compound; system; method; remark; anharmonic wavenumber (Morse estimate) [cm-1]
α-cristobalite SiO2(101) with 4.9 single silanols per nm²; band of the O-H stretch of hydrogen-bonded OH bonded to Si (one mode per cell) at the reacting site before the step Hf-O-H* + SiH3(NiPr2) → Hf-O-SiH3* + HNiPr2 (earlier: HfCl4 binds at O-H and loses Cl as HCl, then H2O replaces the grafted group's Cl with OH, releasing HCl (three times)), 1.6 nm² cell; r2SCAN+rVV10; "such values missed their lab check in r2SCAN+rVV10; rough for a hydrogen-bonded group"; 3090